{"formula": "MoCl4 adspecies on the Si termination of Mo3Si(110)", "xc": "rev-vdW-DF2", "remark": "this method missed its lab check on binding energies", "free energy of adsorption with harmonic vibrational contributions at 200 °C and 10 Pa [eV]": -1.80, "free energy of adsorption with harmonic vibrational contributions at 300 °C and 10 Pa [eV]": -1.51, "free energy of adsorption with harmonic vibrational contributions at 400 °C and 10 Pa [eV]": -1.21}
{"formula": "an O vacancy with added F near the interface of amorphous Al2O3 on amorphous SiO2", "case": "0.6 Å into the amorphous Al2O3 from interface 1", "xc": "HISS", "remark": "one site in one model; a metastable level in HSE06; includes a wider rearrangement of the stack; the same calculation in HSE06 missed its lab check", "(0/-1) charge transition level above the a-Al2O3 VBM [eV]": 4.41}
{"formula": "indium-doped wurtzite GaN (16.7% of cation sites)", "case": "(0001) film, biaxial strain ε = -1%, one Ga40In8N48 quasirandom cell, no domain walls", "xc": "LDA", "remark": "the same calculation in r2SCAN+rVV10 missed its lab check", "d33,f along the film normal [pm/V]": 2.02}
{"formula": "Ca single atom on pristine 1T-phase HfS2 monolayer, free-standing", "case": "relaxed adsorption geometry", "xc": "r2SCAN+rVV10", "net Bader charge of Ca [e]": 1.53, "shortest Ca-S distance [angstrom]": 2.60}
{"formula": "wurtzite Al0.75Sc0.25N with Mg on 18.8% of the cation sites and compensating vacancies on 6.25% of the N sites", "case": "fully relaxed, single Al27Sc12Mg9N45 SQS", "xc": "r2SCAN", "remark": "the same calculation in r2SCAN+rVV10 missed its lab check", "thickness-mode electromechanical coupling coefficient kt² [%]": 42.7}
{"formula": "hydrogen interstitial near the heterointerface of an amorphous Al2O3 film on amorphous InGa3Zn2O8", "case": "1.4 Å from interface 2 in a-InGa3Zn2O8, bonded to 1 O for q = +1 and to 2 Ga for q = -1", "xc": "HSE06", "remark": "one site in one model; one charge is only metastable; the glass itself may hold the carrier; this method missed its lab check; includes rebonding", "offset ΔQ of the potential energy minima in the configuration coordinate diagram, +1/-1 [amu^½ Å]": 15.3}
{"formula": "a-InGaZnO4 at a low density of 4.75 g/cm³", "case": "O atom (of a hydroxyl; neighbours Ga at 2.07 Å (which has 5 O), Zn at 2.15 Å (4 O), In at 2.46 Å (5 O); H at 0.970 Å; 0.97 Å from the defect) at interstitial H (charge -1; as a hydroxyl; nearest metals Ga at 2.4 Å, Zn at 2.6 Å, In at 2.8 Å, Zn at 3.3 Å and Zn at 3.4 Å)", "xc": "HSE06 ΔSCF on r2SCAN geometries", "remark": "a learned potential made the glass; metals trap two of the electrons, and in HSE06 such forms are almost never as stable as charge +1; includes a lasting rearrangement of the glass; without the cell's charged background, about 0.2 eV higher per unit of positive charge", "O 1s core-level binding energy shift relative to the O average in the defect-free film [eV]": 1.35}
{"formula": "gas-phase reaction GeCl3I → GeCl3 + I", "xc": "a collision-limit estimate on PBE0-D3(BJ)", "remark": "not checked against measurements", "common logarithm of an upper bound on the high-pressure-limit rate constant in s⁻¹ at 200 °C": -9.6, "common logarithm of an upper bound on the high-pressure-limit rate constant in s⁻¹ at 300 °C": -5.0, "common logarithm of an upper bound on the high-pressure-limit rate constant in s⁻¹ at 400 °C": -1.8}
{"formula": "wz-AlN:Mg,Si with 8.33% Mg and 8.33% Si as percentages of all cation sites", "case": "(0001) epitaxial film, +3% biaxial strain, alloy modeled by one Al40Mg4Si4N48 SQS", "xc": "r2SCAN+rVV10", "effective coordination number of aluminum": 3.9, "d_mean(Al), bond length [angstrom]": 1.912, "effective coordination number of magnesium": 4.0, "d_mean(Mg), bond length [angstrom]": 2.061, "effective coordination number of silicon": 3.9, "d_mean(Si), bond length [angstrom]": 1.799}
{"formula": "4H-SiC", "sg": "P63mc", "case": "H(i)-H(i) pair, 4H polytype, charge -1, spin 1/2, about C1 symmetry, nucleus: Si with 4 C at 1.89 to 1.90 Å and 1 H at 1.90 Å, 1.9 Å from the atom with the most spin", "xc": "r2SCAN on HSE06 geometries", "remark": "this charge is never the stable one", "Voronoi atomic spin population ρ [electrons]": 0.016}
{"formula": "amorphous Si3N4, surface groups: 4.3 NH2/nm² + 4.3 NH/nm²", "case": "reaction NH2* + Hhfac → hfac* + NH3 (Hhfac = hexafluoroacetylacetone (enol)), lateral cell area: 1.16 nm²", "xc": "r2SCAN+rVV10", "remark": "its edge-sharing tetrahedra may be unusually reactive; one patch of a glass that a learned potential made; the slab has a lower form", "length of the new Si-O bond in the product [angstrom]": 1.69}
{"formula": "Σ25 (430)[001] symmetric tilt CSL boundary in FCC silver", "xc": "PBEsol", "remark": "the same calculation in r2SCAN missed its lab check; may depend on the cell's size", "σGB (grain boundary energy) [J m⁻²]": 0.496}
{"formula": "amorphous In-Ga oxide (In:Ga = 1:1)", "case": "In atom (bonded to 5 O at 2.08 to 2.21 Å), defect-free, quenched sample 4", "xc": "LAK on r2SCAN geometries", "remark": "such values missed their lab check, which had only other elements; a learned potential made the glass", "quadrupole coupling constant C_Q of ¹¹⁵In [MHz]": 164}
{"formula": "gas-phase reaction ZrCp(NEt2)3 → ZrCp(NEt2)2 + NEt2", "xc": "a collision-limit estimate on r2SCAN-D4//PBE0-D3(BJ)", "remark": "not checked against measurements", "common logarithm of an upper bound on the high-pressure-limit rate constant in s⁻¹ at 200 °C": -13.1, "common logarithm of an upper bound on the high-pressure-limit rate constant in s⁻¹ at 300 °C": -7.1, "common logarithm of an upper bound on the high-pressure-limit rate constant in s⁻¹ at 400 °C": -3.0}
{"formula": "SiF4 adsorbed on amorphous SiO2 with 4.1 Si-CH3 per nm²", "case": "coverage 0.69 per nm², intact", "xc": "r2SCAN+rVV10", "remark": "one small patch, and a learned potential made the glass", "Q_Bader(adsorbate), net [e]": -0.03, "vacuum-level change caused by the adsorbate [eV]": 0.06}
{"formula": "reaction RhF6* + Si* → RhF5* + SiF* on Si-terminated MnP-type RhSi(011) (axes b < a < c)", "xc": "harmonic transition-state theory on optB88-vdW//rev-vdW-DF2", "remark": "the same calculation in rev-vdW-DF2 missed its lab check on barriers; the path may rise further; only an estimate, as no saddle converged", "log10 of the reverse rate coefficient in s⁻¹ per surface site at 300 °C, for unit coverages of the reacting species": -8.2}
{"formula": "dissociative electron attachment to gas-phase AsF producing As⁻ and F", "xc": "ωB97M-V//ωB97X-D3(BJ)", "remark": "not checked against measurements", "thermochemical onset at 0 K [eV]": 3.43}
{"formula": "the gas-phase dissociation nPrOH → C2H5 + CH2OH", "case": "parent molecule: 1-propanol", "xc": "B2GP-PLYP-D3(BJ)//ωB97X-D3(BJ)", "remark": "not checked against measurements", "0 K bond dissociation energy [eV]": 3.52}
{"formula": "tetragonal P4mm KNbO3(001) ferroelectric capacitor with Pt(001) electrodes under short-circuit boundary conditions", "case": "17 cation planes thick, ending in KO, fcc Pt strained to fit the film, abrupt single-domain model", "xc": "r2SCAN+rVV10", "remark": "this method missed its lab check; includes any change in the interface's bonding", "change in electron Schottky barrier height on polarization reversal (P away from minus toward the electrode) [eV]": 0.87, "thick-film-scaled change in the interfacial barrier EC − EF on ferroelectric switching (P away from minus toward the electrode) [eV]": 1.25, "effective screening length [angstrom]": 0.147}
{"formula": "In_Se in free-standing monolayer InSe", "xc": "HSE06", "remark": "the same atoms are lower as another defect; such values missed their lab check", "(+1/0) donor level above the valence band [eV]": 0.65, "(+1/0) donor level below the conduction band [eV]": 1.62, "charge-state transition energy E(+1/0) on the absolute vacuum scale [eV]": -5.78}
{"formula": "Mo(110) (bare) versus SiOCH, represented by methylated amorphous SiO2 with 2.8 Si–CH3 and 1.4 OH per nm²", "case": "initial uptake of bis(ethylcyclopentadienyl)ruthenium after the inhibitor butanal (100 Pa; a layer with a one-molecule gap in each cell wherever it stays), 10 Pa precursor partial pressure", "xc": "transition-state theory on rev-vdW-DF2//r2SCAN+rVV10 (no better than guessing on published processes)", "remark": "this method missed its lab check on sticking probabilities; first steps on ideal surfaces, not a film's selectivity; one patch of a glass that a learned potential made; the slab may have a lower form; this approach missed its lab check on selectivity; uptake on Mo(110) may be too high; uptake on SiOCH may be too high", "log10 of the Mo(110)/SiOCH uptake rate ratio at 250 °C": 0.7, "log10 of the Mo(110)/SiOCH uptake rate ratio at 350 °C": -0.1}
{"formula": "a-HfO2 (6.7 OH/nm²)", "case": "N atom (bonded to N, and to Hf of the surface) of intact adsorbed N2O, surface coverage 0.84 nm⁻²", "xc": "r2SCAN ΔSCF on r2SCAN+rVV10 geometries", "remark": "not checked against measurements; one small patch, and a learned potential made the glass", "initial-state contribution to the N 1s core-level shift relative to N bonded to N in gas-phase N2O [eV]": 0.29}
{"formula": "short-circuited RhAl(110)/Hf0.5Zr0.5O2(001)/RhAl(110) capacitor with a ferroelectric Pca2_1 film", "case": "8 cation planes thick, ordered alloy, CsCl-type RhAl strained to fit the film, abrupt single-domain model, polarization counted from cubic fluorite, polarized from bottom to top, with one O moved from the film's outermost layer into the electrode at the bottom interface, one per 79 Å², neutral cell", "xc": "PBEsol on r2SCAN+rVV10 geometries", "remark": "not checked against measurements; an electrode reconstructed; an unfinished lab check has two electrodes in the wrong order", "film-to-electrode O transfer energy ΔE [eV]": 1.28}
{"formula": "wurtzite Al0.75Sc0.25N with Mg on 2.08% of the cation sites and Hf on 2.08% of the cation sites", "case": "stress-free, one quasi-random Al34Sc12HfMgN48 cell, single domain", "xc": "HSE06", "remark": "not checked against measurements", "e33 [C m⁻²]": 2.28, "e31 [C m⁻²]": -0.70, "e15 [C m⁻²]": -0.27, "e31,eff of a substrate-clamped thin film [C m⁻²]": -1.94}